amorphous InGaZnO4 of low density (5.24 g/cm³), Zn atom (with a share of the trapped electrons; neighbours O at 1.89 and 1.95 Å; nearest metal Zn at 2.56 Å; 1.77 Å from the defect) at an O vacancy holding one H (charge -1; as H on metal; the missing O was bonded to 1 In and 2 Zn; nearest metals In at 1.7 Å, Zn at 1.8 Å, Zn at 1.9 Å, Zn at 2.5 Å and Zn at 3.2 Å) by DFT-r2SCAN (remark: not checked against measurements; a learned potential made the glass; metals trap two of the electrons, and in HSE06 such forms are almost never as stable as charge +1; without the cell's charged background, about 0.2 eV higher per unit of positive charge; with the core hole its sign may differ) -> initial-state Zn 1s binding-energy shift (relative to its element's mean in the defect-free film) 0.95 eV, initial-state Zn 1s binding-energy shift (relative to the same atom without the defect) 0.95 eV
C at the coincidence interface of Cu(111) with C-terminated 3C-SiC(-1-1-1), one solute per 0.72 nm² of interface, lattice-matched at 13:9 surface cells with a 13.9° twist, mismatch strain of -1.4% and -1.4% taken up by SiC by DFT-r2SCAN (remark: not checked against measurements; an idealized interface, with no sites tried inside the SiC; includes a transfer of charge that parted faces wouldn't have) -> free-surface segregation energy from an interstitial site in bulk Cu (negative if bound) (solute on the SiC fracture surface) -0.66 eV
the gas-phase dissociative ionization e⁻ + Si(NCO) → Si⁺ + NCO + 2 e⁻ by CCSD(T)//ωB97X-D3(BJ) (remark: not checked against measurements) -> thermochemical threshold energy at 0 K 12.74 eV
surface reaction NO(ads) → N(ads) + O(ads) on Al/Rh-terminated RhAl(110) by r²SCAN+rVV10//rev-vdW-DF2 (remark: the same calculation in rev-vdW-DF2 missed its lab check) -> activation barrier from the adsorbed reactant 0.38 eV
cubic RhSi (P213), point defect Rh(i) by r²SCAN + transition-state theory with r²SCAN vibrations (remark: this method missed its lab check on diffusion in compounds) -> log10 of the defect's own diffusion coefficient in cm²/s at 300 °C -11.7
amorphous SiO2 surface with an OH density of 4.1 nm⁻², reaction O-H* + Ru(tmm)(CO)3 → O-Ru(CO)3(tmm·H)* (Ru(tmm)(CO)3 = tricarbonyl(trimethylenemethane)ruthenium) at a full inhibitor layer of 1,3-dimethylimidazol-2-ylidene (bound by IMe + H* → C5H9N2*; 0.7 per nm²), A = 1.45 nm², P = 10 Pa by transition-state theory on optB88-vdW//r²SCAN+rVV10 (remark: not checked against measurements; one patch of a glass that a learned potential made; the slab has a lower form; with estimated vibrations) -> Arrhenius activation energy of the reaction from the adsorbed state (250 °C) 1.17 eV, log10 of the rate constant of the reaction from the adsorbed state in s⁻¹ (250 °C) 0.7, log10 of the reverse rate constant in s⁻¹ (250 °C) 3.4, log10 of the forward rate per site in s⁻¹, ignoring the reverse reaction (250 °C) -5.1
amorphous In-Ga oxide (In:Ga = 1:5), O atom (bonded to 1 In and 2 Ga; 4.00 Å from the defect) at interstitial H (charge -1; as H on metal; nearest metals Ga at 1.7 Å, In at 2.3 Å, Ga at 2.5 Å, In at 2.8 Å and In at 3.1 Å) by HSE06 on r²SCAN geometries (remark: such values missed their lab check; a learned potential made the glass; usually not the lowest form at this charge) -> quadrupole coupling C_Q of ¹⁷O 4.42 MHz
polar orthorhombic Hf0.5Zr0.5O2 (space group 29) with cation-site Al at 6.25% and compensating O vacancies on 1.56% of the O sublattice, σ = 0, Hf15Zr15Al2O63 SQS (one configuration), lowest path found for P reversal of 32 f.u., no constraint on the path by HSE06 on r²SCAN+rVV10 geometries -> theoretical band gap (at the transition state) 5.2 eV
reaction of adsorbed RuF5 with adsorbed AlH2 to form adsorbed RuF4 and AlH2F on Ru(0001) by harmonic transition-state theory on RPBE//rev-vdW-DF2 (remark: further bonds break past the saddle) -> log10 of the forward rate constant in s⁻¹ (200 °C, per site at unit coverages) 9.7, log10 of the forward rate constant in s⁻¹ (300 °C, per site at unit coverages) 10.1, log10 of the forward rate constant in s⁻¹ (400 °C, per site at unit coverages) 10.4, log10 of the backward rate constant in s⁻¹ (300 °C, per site at unit coverages) -9.8
dissociation of adsorbed CH2OH into adsorbed CHOH and H on Cu(111) by r²SCAN+rVV10//rev-vdW-DF2 (remark: not checked against measurements) -> reaction energy (each species adsorbed separately) 0.43 eV
Mg5Tl2 (Ibam), r2SCAN structure, axes c < a < b by LAK -> ballistic conductance per area (across the (111) plane) 0.475 ×10¹⁵ S/m²
orthorhombic GaPd2Y (Pnma), r²SCAN geometry, cell setting with c < b < a by DFT-r2SCAN -> product ρλ of resistivity and mean free path (constant mean free path, along a) 21.4 ×10⁻¹⁶ Ω m², product ρλ of resistivity and mean free path (constant mean free path, along b) 11.2 ×10⁻¹⁶ Ω m², product ρλ of resistivity and mean free path (constant mean free path, along c) 22.3 ×10⁻¹⁶ Ω m², product ρλ of resistivity and mean free path (constant mean free path, from the conductivity's mean over directions) 16.6 ×10⁻¹⁶ Ω m²
gas-phase dissociation FeCpCl(CO)2⁻ → FeCp(CO)2⁻ + Cl by ωB97M-V//ωB97X-D3(BJ) (remark: not checked against measurements; far from the other functionals; the double hybrid and the other functionals disagree) -> dissociation energy at 0 K 3.39 eV
wurtzite AlN, nearest-neighbor V(Al)–Sc(Al) pair, lowest-energy structure on the migration pathway by DFT-HSE06 (remark: a rival form or path lies close; not checked against measurements) -> relaxation volume (charge -3, Fermi level at the valence band top) 12.2 Å³, relaxation volume (charge -3, Fermi level at the conduction band bottom) -8.8 Å³
chlorine-covered silicon (001) 2×1 surface, reaction AsH3(g) + Cl* → AsH2* + HCl(g) (exchange with a surface group; the two bonds swap partners) at a surface Ge atom next to Ge, 2.36 nm² simulation cell by r²SCAN+rVV10 -> length of the new As-Ge bond in the product 2.44 Å
ZnF2(110) slab with one more ZnF2 unit, reaction ZnCl2* → ZnCl2(g) at the added Zn atom (originally bonded to 5 F), in-plane supercell area: 1.65 nm2 by r²SCAN+rVV10 (remark: not checked against measurements) -> desorption energy of the etch product 1.98 eV
appearance of H⁺ from gaseous MoH(CO)2 under electron impact (co-products: Mo(CO)2 + 2 e⁻) by PBE0-D3(BJ)//ωB97X-D3(BJ) (remark: not checked against measurements; a ground state's spin is unsure) -> thermochemical threshold energy at 0 K 16.34 eV
Be (P63/mmc), cleavage on the (10-10) plane, cut between atomic planes 1.31 Å apart by DFT-r2SCAN -> traction (at a rigid opening of 0.15 Å) 19.0 GPa, traction (at a rigid opening of 0.3 Å) 29.7 GPa, traction (at a rigid opening of 0.45 Å) 34.2 GPa, traction (at a rigid opening of 0.54 Å) 34.7 GPa, traction (at a rigid opening of 0.6 Å) 34.5 GPa, traction (at a rigid opening of 0.8 Å) 31.2 GPa
a-InGaZnO (In:Ga:Zn = 1:4:1), Ga atom (bonded to 5 O; to 4 O without the defect; 3.98 Å from the defect) at interstitial H (charge -1; as H on metal; nearest metals Ga at 1.6 Å, Ga at 2.5 Å, In at 2.7 Å, Ga at 2.9 Å and Ga at 3.4 Å) by LAK on r²SCAN geometries (remark: such values missed their lab check; a learned potential made the glass; usually not the lowest form at this charge) -> quadrupole coupling C_Q of ⁷¹Ga -20.0 MHz
substitutional H on one Si site 3.1 Å below the Si-terminated C54-TiSi2(111) surface, axes a < b < c, H sits at the side of the vacancy, whose formation is included by rev-vdW-DF2 (remark: this method missed its lab check on pure metals; the clean surface is partly reconstructed) -> substitution energy (H taken from gaseous ½ H2, Si returned to solid Si) 1.49 eV, segregation energy (from the like site 4.4 Å deep, negative if this site is favored) -0.38 eV
orthorhombic Si2Zr (Cmcm) by r²SCAN with spin–orbit coupling (remark: not checked against measurements) -> squared Drude plasma energy (along a) 15.9 eV², squared Drude plasma energy (along b) 6.97 eV², squared Drude plasma energy (along c) 18.8 eV²
gas-phase addition of H2O to RuOF4 to form Ru(OH)2F4 by ωB97M-V//ωB97X-D3(BJ) (remark: not checked against measurements; spin-contaminated) -> activation enthalpy at 298 K (from separated reactants, triplet path) 109.1 kJ/mol
cubic Y2O3 (Ia-3), Cl on O's site next to a vacancy of O, in the lowest form on its migration path by DFT-HSE06 (remark: a rival form or path lies close; not checked against measurements) -> relaxation volume (charge +3, Fermi level at the valence band top) 14.1 Å³, relaxation volume (charge +3, Fermi level at the conduction band bottom) 28.0 Å³
cubic CSi (F-43m), P_Si at the perfect screw dislocation, Burgers vector 1/2⟨110⟩, line along ⟨110⟩, core structure: glide set, reconstructed with a double period, one defect per 12.3 Å of line by DFT-r2SCAN -> distance from P to its nearest atom (in the bulk, charge +1) 1.82 Å, Löwdin charge of P (in the bulk, charge +1) 1.29 e
the reaction Si2Cl6* → 2 SiCl3* on Co/Si-terminated CoSi(100) by RPBE//rev-vdW-DF2 (remark: the reactant is unbound in this method, so this means little) -> activation barrier from the adsorbed reactant 0.46 eV
the reaction cyclo[CH2CH2CH2CH2CH2CH]* → cyclo[CH2CH2CH2CH2CHCH]* + H* on Al-terminated RuAl(100) by optB88-vdW//rev-vdW-DF2 (remark: not checked against measurements) -> reaction energy (each species adsorbed separately) 0.43 eV
monoclinic P21/c ZrO2 doped with 6.25% Ti on the cation sites, in-plane lattice fixed to the polar phase's (001) plane at -2% biaxial strain, most stable orientation of this phase, one Zr30Ti2O64 special quasirandom structure by HSE06 on r²SCAN+rVV10 geometries (remark: not checked against measurements) -> theoretical band gap (counting any defect levels) 4.8 eV
P21/c monoclinic phase of HfO2 with Y dopants at 6.25% of cation sites and charge-neutralizing O vacancies at 1.56% of sites, in-plane lattice fixed to the polar phase's (001) plane at -1% biaxial strain, most stable orientation of this phase, one Hf30Y2O63 special quasirandom structure by r²SCAN+rVV10 -> mean Bader charge of Y 2.22 e, mean Bader charge of Hf 2.71 e, mean Bader charge of O -1.36 e
amorphous In-Ga-Zn oxide (In:Ga:Zn = 3:1:2), O atom (bonded to 2 Ga and 1 Zn at 1.84 to 2.02 Å), defect-free, quenched sample 6 by HSE06 on r²SCAN geometries (remark: such values missed their lab check; a learned potential made the glass) -> quadrupole coupling C_Q of ¹⁷O -3.07 MHz
a-InGaZnO (In:Ga:Zn = 1:3:2), O atom (neighbours Ga at 1.78 Å (which has 4 O), Zn at 1.87 Å (4 O), Zn at 1.96 Å (4 O)), melt-quench model no. 3, without defects, 1 eV smearing, energy calibration from the experimental ZnO peak position by r²SCAN with a full core hole (remark: such values missed their lab check; a learned potential made the glass) -> onset of the O K-edge absorption (where the cross-section reaches 0.25 Mb) 532.20 eV, centroid of the O K-edge absorption (over 528 to 548 eV) 538.72 eV, peak energy of the O K-edge absorption (1st of 3 peaks) 534.2 eV, peak energy of the O K-edge absorption (2nd of 3 peaks) 537.0 eV, peak energy of the O K-edge absorption (3rd of 3 peaks) 541.5 eV
reaction MoHCp(CO)3* → MoH(CO)3* + (Cp)* on Mo(110) by optB88-vdW//rev-vdW-DF2 (remark: this method puts whole depositions too far uphill) -> reaction energy (each species adsorbed separately) -0.07 eV
cubic Au (Fm-3m), Sb substituting for Au at the unstable stacking fault for 1/6[11-2] slip on (111) by DFT-r2SCAN -> Bader charge of Sb (on the site nearest the fault plane) 0.66 e, distance from Sb to its nearest atom (on the site nearest the fault plane) 2.892 Å, Bader charge of Sb (far from the fault) 0.67 e, distance from Sb to its nearest atom (far from the fault) 2.953 Å, relaxation volume (far from the fault) 7.2 Å³